* WMoN₃F₃ (Cm, No. 8), (100) plane strained biaxially by -1.2%: PET-OMat-S (machine-learned potential) volume 15.7 A^3/atom
* RuPt (R-3m, No. 166): TPSS volume 14.4 A^3/atom
* wurtzite gallium antimonide (P6₃mc, No. 186), pressurized to 0.5 GPa: PBEsol volume 28.2 A^3/atom
* Rb₄STe (R-3m, No. 166): PET-MAD-S 1.6 (machine-learned potential) volume 44.8 A^3/atom
* SrTaSbO₆ (F-43m, No. 216): PBEsol volume 13.6 A^3/atom
* FeNiP₂S₆ (C2, No. 5): vdW-DF-cx volume 18.4 A^3/atom
* Sn₂STe (P4/mmm, No. 123), pressurized to 2 GPa: RPBE volume 29.0 A^3/atom
* Zn₆S₃Se₂Te (P4/mmm, No. 123): SevenNet-l3i5 (machine-learned potential) volume 19.0 A^3/atom